Crystal	System	Functional	Remark	Result
uncovered (110) face of molybdenum	surface Mo atom (bonded to H and 10 Mo; level with the adsorbate-free surface's top heavy atom; one of 3 alike) beside reacted HI (split into I (on Mo) and H (on Mo)), adsorbed at a surface density of 0.89 × 10¹⁴ per cm²	RPBE ΔSCF on r2SCAN+rVV10 geometries	its lab check passed, but had no case like this; other products may be lower	core-level Mo 3d5/2 binding energy (from the Fermi level, calibrated to one measured line) 227.73 eV; core-level Mo 3d5/2 binding-energy shift (relative to the substrate's own line) -0.17 eV
single Al adatom at an A-type step on Al(111) with Ge in every other edge site	-	transition-state theory on r2SCAN+rVV10	this method missed its lab check on barriers; the adatom is metastable, as it's lower once it enters or rearranges the surface; the added element's arrangement is assumed; the prefactor is assumed, and may be tenfold off; only a scale, as the barrier is under 3 kT	rate per path of descending the step by exchange (400 °C) 1.7e+11 s⁻¹
amorphous phase of In-Ga-Zn-O with 1:3:6 cation stoichiometry	Ga atom (bonded to 4 O at 1.76 to 1.96 Å), non-defective cell, melt-quench realization 1	r2SCAN	such values missed their lab check; a learned potential made the glass	quadrupole coupling C_Q of ⁷¹Ga -33.2 MHz; field-gradient asymmetry η 0.56
splitting of CH2OH* into co-products CH2* and OH* on the (0001) face of cobalt	-	RPBE//rev-vdW-DF2	not checked against measurements	reaction energy (each species adsorbed separately) -0.72 eV